DFT results

a free-standing (101) film of 6 cation layers cut from tetragonal (P42/nmc) ZrO2, indexed on a 3.6 × 3.6 × 5.2 Å cell, bare, doped with 1 Be for Zr and 1 O vacancy per 45 Å² cell, dopants in the outermost cation layer by LDA on r2SCAN+rVV10 geometries (remark: not checked against measurements) → solution energy per Be, taking up wurtzite BeO and giving off monoclinic ZrO2 1.209 eV per Be, E_vac offset change vs. undoped film (dopant-side face − far face) -0.11 eV